Computed values

Q: What does r2SCAN+rVV10 on r2SCAN geometries give for a single Co interstitial in silicon-rich amorphous SiN:H with 13% H content (charge state 0, ground-state site in each structural model, averaged over models) (remark: not checked against measurements; the glass is a bond-switching model; the glass settled further in some cells)?
A: The formation energy in the Co-rich limit (bulk Co reference) is 1.16 eV and the solution energy relative to an isolated Co atom is -3.73 eV.

Q: What does r2SCAN give for Cr substituting for Zr in cubic N1 Zr1 in Fm-3m (remark: not checked against measurements)?
A: The solution energy of Cr relative to bulk Cr and bulk Zr is 3.00 eV.

Q: What does r2SCAN give for interstitial Ir in MoC in P-6m2 (remark: not checked against measurements; it pushes an atom of C off its site)?
A: The Ir defect formation energy (reference: elemental bulk Ir) is 9.56 eV.

Q: What does r2SCAN on r2SCAN+rVV10 geometries give for one He atom in Hf2Si2O5N2 (amorphous) (at the minimum-energy site of one simulation cell, centre 2.55 Å from the closest atom of the guest-free glass, closest contact He···O = 2.59 Å) (remark: not checked against measurements; a learned potential made the glass; a structure isn't fully relaxed)?
A: The solution energy (relative to the free gas, negative if bound) is 0.13 eV.

Task: estimate the r2SCAN result for an interstitial Pt solute atom in hydrogen-containing amorphous silicon nitride (SiN:H, 20% H) (charge state +4, E_F at midgap, averaged over the lowest-energy site of each cell) (remark: not checked against measurements; the glass is a bond-switching model; charge or spin leaves the guest in some cells; the guest binds to a flaw of the glass in some cells).
Answer: formation energy in the Pt-rich limit (bulk Pt reference) 9.24 eV and solution energy relative to an isolated Pt atom 3.57 eV

Task: estimate the r2SCAN+rVV10 on rescaled r2SCAN geometries result for interstitial S in WN in Pm-3m (most stable site, S takes a site of N and pushes that atom out, S next to 4 W and 8 N, host N displaced off the lattice sites, S taken from S2 gas) (remark: not checked against measurements; the lowest interstitial has a host atom off its site, which may take a high barrier to reach; in the undisturbed crystal it would dissolve less, bind to vacancies more strongly and perhaps move faster).
Answer: heat of solution without zero-point correction 2.03 eV and E_sol incl. r2SCAN ZPE 2.08 eV

Q: What does DD-PBE0 on r2SCAN geometries give for amorphous SiOCN with 11% H and one added Ir atom (charge state -1, E_F at midgap, averaged over the lowest-energy site of each cell) (remark: not checked against measurements; the glass is a bond-switching model)?
A: The solution energy relative to an isolated Ir atom is -3.05 eV.

Q: What does PBEsol on rescaled r2SCAN geometries give for the V_Ti–B complex in tetragonal Al1 N2 Ti1 in I41/amd (B with 3 N neighbours, one Al atom relocated onto the Ti sublattice, energy includes vacancy creation, μ(B) from α-rhombohedral B, μ(Ti) from pure Ti) (remark: not checked against measurements)?
A: The heat of solution without zero-point correction is 4.02 eV.

Task: estimate the RPBE on rescaled r2SCAN geometries result for carbon trapped by the vanadium vacancy in trigonal N1 V2 in P-31m (C neighboring 6 V, matrix N moved off the regular sites, counting the energy to form the vacancy, CH4 as C source and H2 as by-product, removed V sent to its elemental reservoir) (remark: not checked against measurements; a site further from the vacancy may bind it more).
Answer: heat of solution without zero-point correction 3.86 eV and E_sol incl. r2SCAN ZPE 3.34 eV

Task: estimate the RPBE on rescaled r2SCAN geometries result for the V_C–S complex in orthorhombic C1 Mo2 in Pbcn (S coordination: 6 Mo, incl. E_f(V_C) vs. elemental C, S source: H2S, H2 released) (remark: not checked against measurements).
Answer: heat of solution without zero-point correction 2.39 eV and E_sol incl. r2SCAN ZPE 2.33 eV

Task: estimate the r2SCAN result for the V_C–He complex in hexagonal C1 W1 in P-6m2 (He coordinated by 4 W and 1 C, vacancy formation energy included, He referenced to He gas and removed C to elemental C) (remark: not checked against measurements).
Answer: heat of solution without zero-point correction 6.50 eV and solution energy E_sol including zero-point energy 6.59 eV

Task: estimate the PBEsol on r2SCAN geometries result for an added Ag atom in a-SiCN:H (H content 39 at.%) (charge state +2, E_F at midgap, averaged over the lowest-energy site of each cell) (remark: not checked against measurements; the glass is a bond-switching model; charge or spin leaves the guest in some cells).
Answer: formation energy in the Ag-rich limit (bulk Ag reference) 4.64 eV and solution energy relative to an isolated Ag atom 1.55 eV

Task: estimate the PBEsol on rescaled r2SCAN geometries result for S trapped at a vacancy of Ta in TaN in P-62m (the lowest of the inequivalent Ta sites, S next to 1 Ta and 3 N, including the vacancy's formation, S taken from H2S with release of H2, removed Ta referred to the pure element) (remark: not checked against measurements).
Answer: heat of solution without zero-point correction 5.13 eV and E_sol incl. r2SCAN ZPE 5.04 eV

Q: What does PBEsol on r2SCAN geometries give for Be substituting for Os in cubic Al1 Os1 in Pm-3m (remark: not checked against measurements)?
A: The solution energy of Be relative to bulk Be and bulk Os is 0.72 eV.

Q: What does rev-vdW-DF2 on r2SCAN+rVV10 geometries give for one H2O molecule in amorphous MgAl2O4 (at one cell's lowest site, centred 1.85 Å from the nearest atom of the undisturbed glass, closest contact H to O 1.48 Å) (remark: not checked against measurements; a learned potential made the glass; bonds of the glass change; for the intact gas, which may also react with the glass)?
A: The solution energy (relative to the free gas, negative if bound) is -0.07 eV.

Task: estimate the r2SCAN result for interstitial Cd in Ti2N in P42/mnm (remark: not checked against measurements).
Answer: Cd defect formation energy (reference: elemental bulk Cd) 6.42 eV

Task: estimate the r2SCAN result for Zn interstitial in a-NbN (inserted into the largest voids, then relaxed, average over sites) (remark: not checked against measurements; a learned potential made the glass; an estimate, as the glass settled further at some sites).
Answer: formation energy in the Zn-rich limit (bulk Zn reference) 1.04 eV

Q: What does r2SCAN+rVV10 on rescaled r2SCAN geometries give for the V_Ru–Cl complex in cubic Ru1 Ti1 in Pm-3m (Cl coordinated by 4 Ti and 1 Ru, vacancy formation energy included, Cl referenced to Cl2 gas and removed Ru to elemental Ru) (remark: not checked against measurements)?
A: The heat of solution without zero-point correction is 3.23 eV and the E_sol incl. r2SCAN ZPE is 3.26 eV.

Task: estimate the PBEsol on r2SCAN geometries result for interstitial Pd in tetragonal Ta in P42/mnm (remark: not checked against measurements).
Answer: Pd defect formation energy (reference: elemental bulk Pd) 2.45 eV

Task: estimate the PBEsol on r2SCAN geometries result for Ni on Zr's site in ZrSi2 in Cmcm (rich limits set by the pure elements or spontaneous vacancies, ignoring other compounds) (remark: not checked against measurements).
Answer: Ni impurity formation energy in the Zr-rich limit, referenced to bulk Ni 2.88 eV and Ni impurity formation energy in the Si-rich limit, referenced to bulk Ni 0.60 eV

Q: What does PBEsol on r2SCAN geometries give for Be interstitial in a-Ni50Ta50 (inserted into the largest voids, then relaxed, average over sites) (remark: not checked against measurements; a learned potential made the glass)?
A: The formation energy in the Be-rich limit (bulk Be reference) is -0.11 eV and the solution energy at the saddle point of the lowest-barrier hop, relative to bulk Be is 1.13 eV.

Task: estimate the PBEsol on rescaled r2SCAN geometries result for the V_N–F complex in hexagonal N6 Ta5 in P63/mcm (F coordinated by 4 Ta and 4 N, vacancy formation energy included, F from HF releasing H2, removed N referenced to elemental N) (remark: not checked against measurements; the real crystal is probably full of vacancies, unlike this ideal one).
Answer: heat of solution without zero-point correction 2.80 eV and E_sol incl. r2SCAN ZPE 2.74 eV

Task: estimate the r2SCAN result for Ni on Rh's site in RhAl in Pm-3m (remark: not checked against measurements).
Answer: solution energy of Ni relative to bulk Ni and bulk Rh 1.34 eV

Task: estimate the r2SCAN result for Ca substituting for Al in cubic Al1 Ni1 in Pm-3m (remark: not checked against measurements).
Answer: solution energy of Ca relative to bulk Ca and bulk Al 2.95 eV

Q: What does r2SCAN give for an added Rh atom in a-SiCN:H (H content 21 at.%) (charge state 0, ground-state site in each structural model, averaged over models) (remark: not checked against measurements; the glass is a bond-switching model; the guest binds to a flaw of the glass in some cells; the glass settled further in some cells)?
A: The formation energy in the Rh-rich limit (bulk Rh reference) is 0.40 eV and the solution energy relative to an isolated Rh atom is -5.01 eV.

Q: What does r2SCAN give for V interstitial in a-Ni60Nb40 (inserted into the largest voids, then relaxed, average over sites) (remark: not checked against measurements; a learned potential made the glass)?
A: The formation energy in the V-rich limit (bulk V reference) is 0.59 eV and the solution energy at the saddle point of the lowest-barrier hop, relative to bulk V is 1.82 eV.

Q: What does RPBE on r2SCAN geometries give for In substituting for Mo in orthorhombic Mo1 N1 in Pnma (chemical potentials bounded by the elemental phases or spontaneous vacancy formation, competing compounds not considered) (remark: not checked against measurements; the perfect host can distort, which makes this less sure)?
A: The In impurity formation energy in the Mo-rich limit, referenced to bulk In is 3.34 eV and the In impurity formation energy in the N-rich limit, referenced to bulk In is 2.90 eV.

Task: estimate the optB86b-vdW on r2SCAN geometries result for Pt on B's site in HfB2 in P6/mmm (remark: not checked against measurements; may not be converged with the cell's size).
Answer: solution energy of Pt relative to bulk Pt and bulk B 4.03 eV

Q: What does r2SCAN+rVV10 on rescaled r2SCAN geometries give for Cl trapped at a vacancy of P in MoP in P-6m2 (Cl next to 6 Mo and 2 P, including the vacancy's formation, Cl taken from Cl2 gas, removed P referred to the pure element) (remark: not checked against measurements)?
A: The heat of solution without zero-point correction is 2.91 eV and the E_sol incl. r2SCAN ZPE is 2.94 eV.

Q: What does r2SCAN+rVV10 on rescaled r2SCAN geometries give for interstitial Cl in orthorhombic Rh1 Si1 in Pnma (most stable configuration, Cl chemical potential from HCl (reactant) and H2 (product)) (remark: not checked against measurements)?
A: The heat of solution without zero-point correction is 5.85 eV and the E_sol incl. r2SCAN ZPE is 5.85 eV.

Task: estimate the r2SCAN result for Cd substituting for Ta in tetragonal N3 Ta4 in I4/mmm (rocksalt superstructure with ordered vacancies, minimum over the inequivalent sites) (remark: not checked against measurements; the ideal crystal is unstable in this method).
Answer: solution energy of Cd relative to bulk Cd and bulk Ta 2.91 eV

Task: estimate the r2SCAN result for Li on V's site in VN in P-6m2 (rich limits set by the pure elements or spontaneous vacancies, ignoring other compounds) (remark: not checked against measurements).
Answer: Li impurity formation energy in the V-rich limit, referenced to bulk Li 2.94 eV and Li impurity formation energy in the N-rich limit, referenced to bulk Li 0.23 eV